DFT results

MgO, B atom occupying a Mg lattice site (B_Mg), charge 0, C3v symmetry, local vibrational mode: the 2nd highest of 2, 2-fold degenerate | r²SCAN (remark: its lab check passed, but had no case like this) | harmonic wavenumber 762 cm-1 | harmonic wavenumber (from the fewer displacements used to compare functionals) 764 cm-1 | harmonic wavenumber (¹⁰B in place of ¹¹B at the defect's B) 783 cm-1
TaN in Fm-3m, decohesion between adjacent (110) planes, cleavage across an interplanar gap of 1.55 Å, exposing Ta and N atoms on each side | r²SCAN (remark: in r2SCAN the structure is unstable, or nearly so, even before it's strained; r2SCAN probably overstates the clean faces' magnetism) | traction (at a rigid opening of 0.15 Å) 23.0 GPa | traction (at a rigid opening of 0.3 Å) 34.5 GPa | traction (at a rigid opening of 0.45 Å) 38.1 GPa | traction (at a rigid opening of 0.49 Å) 38.2 GPa | traction (at a rigid opening of 0.6 Å) 37.3 GPa | traction (at a rigid opening of 0.8 Å) 31.9 GPa